First-principles data

With DFT-r2SCAN, we obtain for LiCa2NiH6 (Fm-3m) a density of 2.75 g/cm3, a cohesive energy of 2.94 eV per atom and an electronic density of states at the Fermi level N(EF) of 0.153 per eV per atom.